Calculated properties

Task: estimate the HSE06 result for CrVNbN3 (I4mm) (remark: doubtful).
Answer: computed E_gap 0.00 eV

Q: What does HSE06 give for ZnAsP (P3m1) (at the lattice parameters of ZnSbP)?
A: The computed E_gap is 0.00 eV.

Task: estimate the CAM-B3LYP result for SrTaNO2 (Ima2) ((001) plane strained biaxially by -1.5%).
Answer: computed E_gap 4.54 eV
In experiments on unstrained SrTaNO2 (I4/mcm), the band gap is 2.1 eV.

Q: What does HSE06 give for SnGeO3 (P2_1/c)?
A: The computed E_gap is 2.81 eV.

Q: What does WC give for PuGa (Pm-3m)?
A: The computed E_gap is 0.00 eV.

Q: What does PBEsol give for CoNiIn12 (I4/mmm) ((110) plane strained biaxially by +0.75%)?
A: The computed E_gap is 0.00 eV.

Task: estimate the HSE06 result for Hg3ZnS2Se2 (Cmm2).
Answer: computed E_gap 0.66 eV

Task: estimate the HSE06+D3(BJ) result for Bi8Te3 (R-3m).
Answer: computed E_gap 0.00 eV

Q: What does evGW0@r²SCAN give for C2H3AuClN (P21/m) (at 1.5 GPa)?
A: The computed E_gap is 5.44 eV.

Task: estimate the TASK result for Au3AsS4 (Pmn2_1).
Answer: computed E_gap 0.33 eV

Task: estimate the HSE06 result for Na2CuBi3ZrS8 (C2/m).
Answer: computed E_gap 1.62 eV

Task: estimate the evGW@r²SCAN result for Al3NO7 (R3m).
Answer: computed E_gap 7.05 eV

Task: estimate the r²SCAN0 result for Rb3AlF6 (I4/mmm).
Answer: computed E_gap 8.78 eV

Q: What does B1WC give for Tl2FeF5 (P4/mmm)?
A: The computed E_gap is 3.90 eV.

Task: estimate the HSE06 result for Ti3Nb3Ir2 (Pmm2).
Answer: computed E_gap 0.00 eV

Task: estimate the PBEsol result for Fe2Co3Sn (P-3m1) (at the lattice parameters of Fe2Co3Ga).
Answer: computed E_gap 0.00 eV

Task: estimate the PBEsol result for CoCd (P6/mmm) (spins 120° order).
Answer: computed E_gap 0.00 eV

Task: estimate the OFR2 result for full-Heusler MnCo2Sb.
Answer: computed E_gap 0.00 eV

Q: What does revPBE0 give for Ne (Im-3m)?
A: The computed E_gap is 15.78 eV.
Experiment gives Ne (solid) a band gap of 21.58 eV (from exciton series limit, J=3/2).

Q: What does PBEsol give for AgTlVF6 (F-43m) ((111) plane strained biaxially by -1.5%)?
A: The computed E_gap is 0.00 eV.

Q: What does r2SCAN give for Y2ZnMnO6 (C2/m) (no spin)?
A: The computed E_gap is 0.00 eV.

Task: estimate the LDA result for Mg4SSe2Te (C222) (uniaxially strained by -1.6% along [001]).
Answer: computed E_gap 2.20 eV

Task: estimate the r²SCANh result for Mg4Nb2S9 (P6_3/m).
Answer: computed E_gap 2.47 eV

Q: What does HSE06 give for K2Al3 (I4/mmm)?
A: The computed E_gap is 0.53 eV.